Ce2O2Cl5 (Cmmm, No. 65) (-0.75% biaxial strain in the (010) plane) was studied in r2SCAN, where its atomic volume equals 26.8 Å3/atom.

Within PBEsol, La2Rh4FeP3 (P-4m2, No. 115) is found to have a N(E) within ~0.2 eV of EF of 0.570 states/eV per atom, a spin polarization near the Fermi level of -4.74 %, a Voigt–Reuss–Hill shear modulus of 72.84 GPa, an aggregate Young's modulus Y (VRH) of 191.3 GPa, a second-order elastic constant C11 of 252.7 GPa and a second-order elastic constant C12 of 115.4 GPa.

Within PBEsol, Pb3Te2Br2 (C2/m, No. 12) (+1.5% biaxial strain in the (001) plane, other dimensions held) is found to have a median optical excitation energy of 2.839 eV, an E(ε) − E(0) of 2.379 meV/atom and a mean in-plane stress σ∥ (positive = tensile) of 0.749 GPa.

Within r2SCAN, LiZn2ScO4 (I-42m) is found to have a hole effective mass mh* harmonically averaged over directions of 2.722 m_0.

Nb5Cu2 (I4/mmm, No. 139) was studied in r2SCAN, where its N(E) within ~0.2 eV of EF equals 0.916 states/eV per atom, its second-order elastic constant C11 equals 218.3 GPa, its second-order elastic constant C12 equals 161.8 GPa, its second-order elastic constant C13 equals 128.3 GPa and its second-order elastic constant C33 equals 273.7 GPa.

CsRbSnI6 (P4/nmm) was studied in LDA, where its atomic volume equals 40.3 Å3/atom.

WRuIr2O8 (Cmm2) (+1% uniaxial strain along [100]) was studied in LDA, where its atomic volume equals 10.6 Å3/atom.

n-butane (C4H10) (at 2 GPa) was studied in HISS, where its computed lowest direct band-gap energy E_dir equals 9.689 eV.

Co3Pd (Pmmn, No. 59) was studied in EAM (force field), where its bulk modulus equals 179 GPa.

MgPd3 (P6_3/mmc, No. 194) was studied in r2SCAN, where its second-order elastic constant C33 equals 223.6 GPa, its second-order elastic constant C44 equals 31.23 GPa, its νH equals 0.403, its longitudinal wave speed cL in a polycrystal equals 4.388 km/s, its transverse acoustic velocity vT in polycrystalline form equals 1.768 km/s and its Debye temperature from elastic constants equals 240.3 K.

Within r2SCAN, Ga2Al2As3Sb (R3m) (on the lattice of Ga2Al2P3Sb) is found to have a mean distance to the closest neighbouring atom of 2.414 Å and a mean bond length between the As site and its 4 nearest neighbours of 2.414 Å.

Within WC, PbCo2F6 (P-31m, No. 162) is found to have a net magnetization of 0.67 μ_B/atom.